Calculated properties

HfSnO4 in Cmmm was studied in GW (G0W0@LDA), where its theoretical smallest direct gap equals 4.218 eV. Ca<sub>2</sub>PbF<sub>6</sub> in P-3m1, No. 164 (-0.5% biaxial strain parallel to (11-20)) was studied in PBE, where its energy relative to the unstrained cell equals 0.269 meV/atom and its mean in-plane stress, positive in tension equals -0.546 GPa. wurtzite AlSb in P63mc (+1% biaxial strain in the (10-10) plane) was studied in PBE, where its lowest optical phonon at the zone centre (negative if imaginary) equals 48.73 cm⁻¹. h-BN in P6<sub>3</sub>/mmc, No. 194 (ε_[1-100] = +0.8%, uniaxial) was studied in rev-vdW-DF2, where its lowest optical phonon at the zone centre (negative if imaginary) equals 35.21 cm⁻¹.